First-principles data

Calculations on (benzene)(1,3-cyclohexadiene)ruthenium adsorbed on a full inhibitor layer of aniline (bound by aniline → C6H6N* + ½ H2; 1.9 per nm²) on clean ruthenium (0001) surface (1.57 nm² of surface per supercell) with optB88-vdW//r²SCAN+rVV10 (remark: not checked against measurements) yield a molecular E_ads, negative for exothermic adsorption of -1.10 eV.

With rev-vdW-DF2//r²SCAN+rVV10, we obtain for Mo(CO)6 adsorbed on methylated amorphous SiO2 (a model of SiOCH), with 2.8 Si-CH3 and 1.4 OH per nm² (1.45 nm² cell) (remark: not checked against measurements; one patch of a glass that a learned potential made; the slab may have a lower form) a molecular E_ads, negative for exothermic adsorption of -0.50 eV.

With rev-vdW-DF2//r²SCAN+rVV10, we obtain for MoCl5 adsorbed on a full inhibitor layer of (dimethylamino)trimethylsilane (bound by SiMe3(NMe2) → SiC5H14N* + ½ H2; 2.0 per nm²) on clean tungsten (110) surface (1.48 nm² of surface per supercell) (remark: not checked against measurements; its electronic state is in doubt; the inhibitors move aside, over an unknown barrier) a molecular E_ads, negative for exothermic adsorption of -5.29 eV.

Calculations on tetrakis(dimethylamido)hafnium adsorbed on a full inhibitor layer of 1,2,4-triazole (bound by triazole + NH2* → C2H2N3* + NH3; 3.4 per nm²), less one molecule per cell, on a-Si3N4 slab terminated by NH2 (4.3 nm⁻²) and NH (4.3 nm⁻²) (1.16 nm² of surface per supercell) with r²SCAN+rVV10 (remark: not checked against measurements; one patch of a glass that a learned potential made; the slab has a lower form) yield a molecular E_ads, negative for exothermic adsorption of -1.36 eV.

Calculations on tetrakis(dimethylamido)zirconium adsorbed on clean (100) surface of TiN (1.16 nm² of surface per supercell) with optB88-vdW//r²SCAN+rVV10 (remark: not checked against measurements) yield a molecular E_ads, negative for exothermic adsorption of -2.96 eV.

With ωB97M-V//r²SCAN+rVV10, we obtain for dicarbonyl(methylcyclopentadienyl)(nitrosyl)molybdenum adsorbed on a full inhibitor layer of acetic acid (bound by AcOH + OH* → C2H3O2* + H2O; 5.4 per nm²), less one molecule per cell, on amorphous Al2O3 surface with an OH density of 7.2 nm⁻² (1.11 nm² of surface per supercell) (remark: not checked against measurements; one patch of a glass that a learned potential made; the reference layer relaxed to a lower form; the slab has a lower form) a molecular E_ads, negative for exothermic adsorption of -1.06 eV.

Calculations on bis(dimethylamino)dimethylsilane adsorbed on amorphous TiO2 with 4.1 OH per nm² (1.46 nm² cell) with optB88-vdW//r²SCAN+rVV10 (remark: not checked against measurements; one patch of a glass that a learned potential made) yield a molecular E_ads, negative for exothermic adsorption of -1.41 eV.

With ωB97M-V//r²SCAN+rVV10, we obtain for tetrakis(dimethylamido)hafnium adsorbed on a full inhibitor layer of (dimethylamino)trimethylsilane (bound by SiMe3(NMe2) + H* → SiC3H9* + C2H7N; 2.5 per nm²), less one molecule per cell, on amorphous HfO2 surface with an OH density of 6.7 nm⁻² (1.19 nm² of surface per supercell) (remark: not checked against measurements; one patch of a glass that a learned potential made) a molecular E_ads, negative for exothermic adsorption of -1.15 eV.